bare Cu(111), surface Cu atom (bonded to 9 Cu, and to Si of the adsorbate; level with the adsorbate-free surface's top heavy atom; one of 3 alike) beside reacted SiBr4 (split into Br3Si (on Cu) and Br (on Cu)), coverage 1.14 per nm² | PBEsol ΔSCF on r2SCAN+rVV10 geometries (remark: its lab check passed, but had no case like this; other products may be lower) | core-level Cu 2p3/2 binding energy (from the Fermi level, calibrated to one measured line) 932.94 eV | core-level Cu 2p3/2 binding-energy shift (relative to the substrate's own line) 0.13 eV